Computed values

compound; space group; method; remark; energy of mixing from CdI3 and CdCl3 in the C2 structure [meV/atom]
monoclinic CdClI2; C2; HSE06; doubtful: the cell and its end members may not have kept one structure; 38.52